crystal	space group	theory	enthalpy of formation [eV atom⁻¹]
molybdenum digermanide	C2/m, monoclinic	LDA	-0.17
Rb2CaSbO3F3	R3m, rhombohedral	r²SCAN	-2.62
Lu3ScO6	C2/m	r²SCAN	-3.65
Sr16Sn7WO32	P2/m	r2SCANh	-2.64
Mn4Pd2Ge3	Amm2, orthorhombic	r²SCAN	-0.32
CdAl3SnAs5	P21, monoclinic	r2SCAN+rVV10	-0.42
PaPt5Si	P4/mmm, tetragonal	r²SCAN	-0.93
KNaLaInPb4	P4/mmm, tetragonal	r²SCAN	-0.38
Li3In17N18	Cm, monoclinic	r²SCAN	-0.13
AcRu2Si2	I4/mmm, tetragonal	r²SCAN	-0.89
Sr3Sn4Se	I4/mcm, tetragonal	r2SCAN+rVV10	-1.07
Lu2BiO2	P-3m1, trigonal	r2SCAN+rVV10	-2.83